Calculated properties

Sb3Ga2PAs4 (Imm2) | r2SCAN meta-GGA | energy of formation 0.06 eV per atom
tetragonal BaTiN2 (I-42d) | optB86b-vdW | energy of formation -1.45 eV per atom
monoclinic Al4NPAs2 (Pm) | MACE-MPA-0 (machine-learned potential) | energy of formation -0.58 eV per atom
hexagonal ScTi2Zn6 (P6/mmm) | DFT-LDA (remark: doubtful: it includes the strain energy of another functional's geometry) | energy of formation -0.24 eV per atom
hexagonal TiIrP (P-62m) | DFT (PBEsol) | energy of formation -1.07 eV per atom
monoclinic K2MgZnSTe2 (Cm) | TM (remark: doubtful: it includes the strain energy of another functional's geometry) | energy of formation -0.99 eV per atom
monoclinic nickel diphosphide | DFT (PBEsol) | energy of formation -0.43 eV per atom [expt.: formation enthalpy = -40 kcal/mol (298 K)]
triclinic Ca2C4N4SeS3 (P1) | BLYP (remark: doubtful: it includes the strain energy of another functional's geometry) | energy of formation -0.55 eV per atom